| formula | space group | functional | result |
|---|---|---|---|
| Ca₁₃Ni₂Zn₃ | Immm | r²SCAN | crystal density 2.41 g/cm^3; E_hull (compound itself excluded from the hull) 35 meV/atom; cohesion energy 2.34 eV atom⁻¹; density of states at the Fermi level 0.79 per eV per atom |
| Li2BeSi | F-43m | GGA-PBE | crystal density 1.80 g/cm^3; E_hull (compound itself excluded from the hull) 37 meV/atom; cohesion energy 3.04 eV atom⁻¹ |